DFT results

When orthorhombic Ag2NiCuAl6 (Amm2) is calculated with hybrid DFT (HSE06) (remark: doubtful), the electronic DOS in a window of about ±0.2 eV centered on the Fermi energy is 0.191 states/eV per atom.